Formula & Functional & Remark & Result \\
\hline
a single Mo adatom at a close-packed step of V(110) & transition-state theory on PBEsol & the same calculation in r2SCAN+rVV10 missed its lab check on barriers; the adatom is metastable, as it's lower once it enters or rearranges the surface & k_edge per path for hopping along the step foot (T = 25 °C) 2.6e+08 s⁻¹; k_edge per path for hopping along the step foot (T = 100 °C) 1.6e+09 s⁻¹; k_edge per path for hopping along the step foot (T = 250 °C) 1.2e+10 s⁻¹; k_edge per path for hopping along the step foot (T = 400 °C) 3.9e+10 s⁻¹ \\
single magnesium adatom at a close-packed step of Ir(100) & transition-state theory on r2SCAN+rVV10 & this method missed its lab check on barriers & k_edge per path for hopping along the step foot (T = 25 °C) 220000 s⁻¹; k_edge per path for hopping along the step foot (T = 100 °C) 6.6e+06 s⁻¹; k_edge per path for hopping along the step foot (T = 250 °C) 3.3e+08 s⁻¹; k_edge per path for hopping along the step foot (T = 400 °C) 2.8e+09 s⁻¹ \\
isolated Mn(ads) at step B (triangular microfacet) of Rh(111) & transition-state theory on r2SCAN+rVV10 with PBEsol's prefactor & this method missed its lab check on barriers; the slab's magnetism may be an artefact & k_edge per path for hopping along the step foot (T = 25 °C) 4.3e+06 s⁻¹; k_edge per path for hopping along the step foot (T = 100 °C) 6.1e+07 s⁻¹; k_edge per path for hopping along the step foot (T = 250 °C) 1.3e+09 s⁻¹; k_edge per path for hopping along the step foot (T = 400 °C) 6.7e+09 s⁻¹ \\
single adatom of Ta at a step of type A (square microfacet) on Pt(111) & transition-state theory on PBEsol & the same calculation in r2SCAN+rVV10 missed its lab check on barriers; the adatom is metastable, as it's lower once it enters or rearranges the surface & k_edge per path for hopping along the step foot (T = 25 °C) 3.4e-06 s⁻¹; k_edge per path for hopping along the step foot (T = 100 °C) 0.014 s⁻¹; k_edge per path for hopping along the step foot (T = 250 °C) 190 s⁻¹; k_edge per path for hopping along the step foot (T = 400 °C) 37000 s⁻¹ \\
single zinc adatom at a close-packed step of Ag(100) & transition-state theory on RPBE with r2SCAN+rVV10's prefactor & the same calculation in r2SCAN+rVV10 missed its lab check on barriers & k_edge per path for hopping along the step foot (T = 25 °C) 8.5e+08 s⁻¹; k_edge per path for hopping along the step foot (T = 100 °C) 4.6e+09 s⁻¹; k_edge per path for hopping along the step foot (T = 250 °C) 3.1e+10 s⁻¹; k_edge per path for hopping along the step foot (T = 400 °C) 9.1e+10 s⁻¹ \\
single adatom of Zn at a step of type A (square microfacet) on Pd(111) & transition-state theory on r2SCAN+rVV10 with PBEsol's prefactor & this method missed its lab check on barriers; the slab's magnetism may be an artefact & k_edge per path for hopping along the step foot (T = 25 °C) 140000 s⁻¹; k_edge per path for hopping along the step foot (T = 100 °C) 4.5e+06 s⁻¹; k_edge per path for hopping along the step foot (T = 250 °C) 2.3e+08 s⁻¹; k_edge per path for hopping along the step foot (T = 400 °C) 2.1e+09 s⁻¹ \\
single indium adatom at a close-packed step of Au(100) & transition-state theory on PBEsol with r2SCAN+rVV10's prefactor & the same calculation in r2SCAN+rVV10 missed its lab check on barriers & k_edge per path for hopping along the step foot (T = 25 °C) 1.1e+07 s⁻¹; k_edge per path for hopping along the step foot (T = 100 °C) 1.3e+08 s⁻¹; k_edge per path for hopping along the step foot (T = 250 °C) 2.3e+09 s⁻¹; k_edge per path for hopping along the step foot (T = 400 °C) 1.1e+10 s⁻¹ \\
isolated Bi(ads) at step B (triangular microfacet) of Hf(0001) & transition-state theory on r2SCAN+rVV10 with PBEsol's prefactor & this method missed its lab check on barriers; the slab's magnetism may be an artefact & k_edge per path for hopping along the step foot (T = 25 °C) 380000 s⁻¹; k_edge per path for hopping along the step foot (T = 100 °C) 7.9e+06 s⁻¹; k_edge per path for hopping along the step foot (T = 250 °C) 2.5e+08 s⁻¹; k_edge per path for hopping along the step foot (T = 400 °C) 1.7e+09 s⁻¹ \\
isolated Zr(ads) at step B (triangular microfacet) of Ru(0001) & transition-state theory on r2SCAN+rVV10 with PBEsol's prefactor & this method missed its lab check on barriers; the slab's magnetism may be an artefact & k_edge per path for hopping along the step foot (T = 25 °C) 6e+07 s⁻¹; k_edge per path for hopping along the step foot (T = 100 °C) 4.8e+08 s⁻¹; k_edge per path for hopping along the step foot (T = 250 °C) 5.1e+09 s⁻¹; k_edge per path for hopping along the step foot (T = 400 °C) 1.9e+10 s⁻¹ \\
single adatom of Nb at a step of type A (square microfacet) on Cu(111) & transition-state theory on PBEsol with r2SCAN+rVV10's prefactor & the same calculation in r2SCAN+rVV10 missed its lab check on barriers; the adatom is metastable, as it's lower once it enters or rearranges the surface & k_edge per path for hopping along the step foot (T = 25 °C) 2.6e+07 s⁻¹; k_edge per path for hopping along the step foot (T = 100 °C) 2.6e+08 s⁻¹; k_edge per path for hopping along the step foot (T = 250 °C) 3.7e+09 s⁻¹; k_edge per path for hopping along the step foot (T = 400 °C) 1.6e+10 s⁻¹ \\
a single Mg adatom at an A step (with a square microfacet) of Ti(0001) & transition-state theory on r2SCAN+rVV10 with PBEsol's prefactor & this method missed its lab check on barriers; only a scale, as the barrier is under 3 kT & k_edge per path for hopping along the step foot (T = 400 °C) 1.5e+11 s⁻¹ \\
a single Al adatom at a B step (with a triangular microfacet), with Co in every second site of its edge, of Al(111) & transition-state theory on r2SCAN+rVV10 with PBEsol's prefactor & this method missed its lab check on barriers; the adatom is metastable, as it's lower once it enters or rearranges the surface; the adatom is partly embedded, or the surface buckles under it; the slab's magnetism may be an artefact; the clean slab's structure differs between functionals; the added element's arrangement is assumed & k_edge per path for hopping along the step foot (T = 25 °C) 0.0022 s⁻¹; k_edge per path for hopping along the step foot (T = 100 °C) 2.7 s⁻¹; k_edge per path for hopping along the step foot (T = 250 °C) 9000 s⁻¹; k_edge per path for hopping along the step foot (T = 400 °C) 810000 s⁻¹ \\
single antimony adatom at a close-packed step of W(110) & transition-state theory on RPBE with r2SCAN+rVV10's prefactor & the same calculation in r2SCAN+rVV10 missed its lab check on barriers & k_edge per path for hopping along the step foot (T = 25 °C) 22000 s⁻¹; k_edge per path for hopping along the step foot (T = 100 °C) 870000 s⁻¹; k_edge per path for hopping along the step foot (T = 250 °C) 5.7e+07 s⁻¹; k_edge per path for hopping along the step foot (T = 400 °C) 5.8e+08 s⁻¹ \\
single adatom of Rh at a step of type A (square microfacet) on Ni(111) & transition-state theory on r2SCAN+rVV10 with RPBE's prefactor & this method missed its lab check on barriers & k_edge per path for hopping along the step foot (T = 25 °C) 540 s⁻¹; k_edge per path for hopping along the step foot (T = 100 °C) 50000 s⁻¹; k_edge per path for hopping along the step foot (T = 250 °C) 8.9e+06 s⁻¹; k_edge per path for hopping along the step foot (T = 400 °C) 1.6e+08 s⁻¹ \\